{"formula": "Ca2Cu6P5", "sg": "I4/mmm", "case": "(107) surface", "xc": "r2SCAN", "specific surface energy [J m⁻²]": 0.63}
{"formula": "Mg3Se2S", "sg": "P-3m1", "case": "(01-13) surface", "xc": "r2SCAN", "specific surface energy [J m⁻²]": 0.56}
{"formula": "Hf2Ta2Al3", "sg": "P6/mmm", "case": "(20-21) surface", "xc": "r2SCAN", "specific surface energy [J m⁻²]": 2.26}
{"formula": "magnesium tin oxide (MgSn₂O₅)", "sg": "Cmcm", "case": "(110) surface", "xc": "r2SCAN", "specific surface energy [J m⁻²]": 0.90}
{"formula": "Mg(NH₃)₂Cl₂ (112) surface", "sg": "Imma", "xc": "r2SCAN+rVV10", "specific surface energy [J m⁻²]": 0.26}
{"formula": "barium gallium selenide (BaGa₄Se₇)", "sg": "Pc", "case": "(012) surface", "xc": "r2SCAN", "specific surface energy [J m⁻²]": 0.40}
{"formula": "intermetallic Sc₂Pd (100) surface", "sg": "Fd3̄m", "xc": "r2SCAN", "specific surface energy [J m⁻²]": 1.47}
{"formula": "manganese gallium fluoride (MnGa₂F₆)", "sg": "C2/c", "case": "(010) surface", "xc": "r2SCAN+U", "specific surface energy [J m⁻²]": 0.39}
{"formula": "defect chalcopyrite ZnIn₂Te₄ (110) surface", "xc": "r2SCAN+rVV10", "remark": "may be polar", "specific surface energy [J m⁻²]": 0.54}
{"formula": "thulium manganese silicide (TmMn₄Si₂)", "sg": "P4₂/mnm", "case": "(110) surface", "xc": "r2SCAN", "specific surface energy [J m⁻²]": 1.77}
{"formula": "Co₁₀Ge₃O₁₆ (112̄0) surface", "sg": "R3̄m", "xc": "r2SCAN", "remark": "may be polar", "specific surface energy [J m⁻²]": 1.31}
{"formula": "bismuth iron gallium oxide (Bi₂FeGaO₆)", "sg": "P1", "case": "(111) surface", "xc": "r2SCAN+U", "remark": "may be polar", "specific surface energy [J m⁻²]": 0.91}
{"formula": "calcium copper arsenide (CaCu₆As₄)", "sg": "I4/mmm", "case": "(105) surface", "xc": "r2SCAN", "specific surface energy [J m⁻²]": 0.46}
{"formula": "ordered Hf₀.₅Ti₀.₅C (101̄4) surface", "sg": "R3̄m", "xc": "r2SCAN", "specific surface energy [J m⁻²]": 1.77}
{"formula": "Cd2Ge2Sb3N", "sg": "C2", "case": "(10-1) surface", "xc": "r2SCAN", "specific surface energy [J m⁻²]": 0.41}
{"formula": "intermetallic SrRh₂ (100) surface", "sg": "Fd3̄m", "xc": "r2SCAN", "specific surface energy [J m⁻²]": 1.34}